Computed values

* IGZO in P2/m, iridium atom occupying a gallium lattice site, row-ordered Ga/Zn, charge state +1, S = 1/2, approximate Cs symmetry: HSE06 hybrid DFT net spin magnetization summed over all Ga sites 0.02 electrons, net spin magnetization summed over all In sites 0.00 electrons, net spin magnetization summed over all Ir sites 0.65 electrons, net spin magnetization summed over all O sites 0.31 electrons, net spin magnetization summed over all Zn sites 0.01 electrons
* methylated amorphous SiO2 with 2.8 × 10¹⁴ Si-CH3/cm² and 1.4 × 10¹⁴ OH/cm² (SiOCH model), MoOCl4 adsorbed, 1.45 nm² periodic slab, gas held at 10 Pa: transition-state theory on rev-vdW-DF2//r²SCAN+rVV10 (remark: not checked against measurements; one patch of a glass that a learned potential made; the slab may have a lower form) log10(equilibrium coverage) of the molecularly adsorbed species at 250 °C, as a fraction of sites and with reactions neglected -8.0